First-principles data

According to rev-vdW-DF2, an ordered monolayer of the alcohol C4H10O (R-OH → RO* + ½ H2, R = butyl) on bare Cu(111) (5.21 molecules per nm², 2 per cell) (remark: not checked against measurements) has a reaction energy per molecule (from the uncoated surface and the gas, negative if favourable) of -0.42 eV, a reaction energy per area (from the uncoated surface and the gas, negative if favourable) of -2.2 eV/nm² and a work function of the uncoated surface of 5.07 eV.
At the rev-vdW-DF2 level, an ordered monolayer of the phosphonic acid C10H6F17O3P (R-PO(OH)2 → RPO3H* + H*, R = 1H,1H,2H,2H-perfluorodecyl, H* on a surface anion) on pristine m-HfO₂(1̄11) (2.29 molecules per nm², 1 per cell) (remark: not checked against measurements; protons moved, so the layer isn't quite the equation's product) shows a reaction energy per molecule (from the uncoated surface and the gas, negative if favourable) of -4.26 eV and a reaction energy per area (from the uncoated surface and the gas, negative if favourable) of -9.8 eV/nm².